Relaxed structures from a DFT study of the reaction Ru(C6H6)(chd)* + O* → Ru(C6H6)* + cyclo[CH(O)CH2CH2CHCHCH]* on Ru(10-15) precovered with 5.9 O per nm²

They can include metastable forms and reference structures, such as a clean host or a free molecule. Learned potentials proposed many of the starting structures, and made any amorphous part.

A slab (O10Ru100), relaxed in rev-vdW-DF2 with the first 50 atoms held:
110
Lattice="14.2115 0 0 -6.4626 11.9131 0 0 0 27.5" pbc="T T F"
Ru 7.378 0.919 6
Ru 6.086 3.301 6
Ru 4.793 5.684 6
Ru 3.501 8.067 6
Ru 2.208 10.449 6
Ru 0.273 0.148 6.134
Ru -1.02 2.53 6.134
Ru -2.312 4.913 6.134
Ru -3.605 7.296 6.134
Ru -4.897 9.678 6.134
Ru 4.793 1.058 6.803
Ru 3.501 3.441 6.803
Ru 2.208 5.824 6.803
Ru 0.916 8.206 6.803
Ru -0.377 10.589 6.803
Ru 11.899 0.287 6.937
Ru 10.607 2.67 6.937
Ru 9.314 5.053 6.937
Ru 8.022 7.435 6.937
Ru 6.729 9.818 6.937
Ru 2.208 1.198 7.607
Ru 0.916 3.581 7.607
Ru -0.377 5.963 7.607
Ru -1.669 8.346 7.607
Ru -2.962 10.729 7.607
Ru 9.314 0.427 7.741
Ru 8.022 2.81 7.741
Ru 6.729 5.192 7.741
Ru 5.437 7.575 7.741
Ru 4.144 9.957 7.741
Ru -0.377 1.338 8.41
Ru -1.669 3.72 8.41
Ru -2.962 6.103 8.41
Ru -4.254 8.485 8.41
Ru -5.547 10.868 8.41
Ru 6.729 0.567 8.544
Ru 5.437 2.949 8.544
Ru 4.144 5.332 8.544
Ru 2.852 7.714 8.544
Ru 1.559 10.097 8.544
Ru 11.25 1.477 9.214
Ru 9.957 3.86 9.214
Ru 8.665 6.242 9.214
Ru 7.372 8.625 9.214
Ru 6.08 11.008 9.214
Ru 4.144 0.706 9.348
Ru 2.852 3.089 9.348
Ru 1.559 5.471 9.348
Ru 0.267 7.854 9.348
Ru -1.026 10.237 9.348
Ru 8.67 1.623 10.005
Ru 7.386 4.002 10.008
Ru 6.087 6.39 10.024
Ru 4.78 8.758 10.003
Ru 3.516 11.154 10.036
Ru 1.569 0.851 10.113
Ru 0.27 3.239 10.114
Ru -2.333 7.993 10.122
Ru -3.604 10.369 10.144
Ru -1.017 5.615 10.167
Ru 6.071 1.742 10.8
Ru 4.789 4.153 10.783
Ru 3.485 6.506 10.789
Ru 2.18 8.907 10.822
Ru 0.912 11.285 10.803
Ru 13.188 0.979 10.924
Ru 11.88 3.348 10.912
Ru 10.57 5.75 10.935
Ru 9.287 8.145 10.95
Ru 7.999 10.498 10.931
Ru 3.478 1.869 11.603
Ru 0.906 6.628 11.607
Ru -1.708 11.452 11.631
Ru 10.593 1.117 11.739
Ru 9.326 3.473 11.74
Ru 2.164 4.282 11.676
Ru 6.696 8.284 11.705
Ru -0.355 9.056 11.654
Ru 5.399 10.628 11.727
Ru 7.97 5.862 11.853
Ru 0.938 2.013 12.291
Ru -4.287 11.593 12.311
Ru -0.345 4.407 12.376
Ru -1.658 6.776 12.45
Ru 4.101 8.395 12.443
Ru -2.961 9.259 12.418
Ru 7.993 1.288 12.457
Ru 6.746 3.673 12.488
Ru 5.426 5.956 12.541
Ru 2.839 10.799 12.473
Ru 12.61 2.087 13.128
Ru 11.224 4.572 13.128
Ru 7.307 11.787 13.117
Ru 9.955 6.928 13.172
Ru 8.589 9.346 13.212
Ru 4.102 3.818 13.284
Ru 2.953 6.134 13.3
O -1.3 8.542 13.319
Ru 5.495 1.416 13.363
Ru 1.66 8.642 13.376
Ru 0.384 11.027 13.364
O 7.05 5.363 13.604
O 6.811 9.952 13.642
O -1.317 3.799 14.02
O -2.659 6.241 14.143
O -4.016 8.735 14.057
O 4.457 2.589 14.581
O 2.222 7.183 14.6
O 6.121 0.276 14.724
O 1.139 9.864 14.71
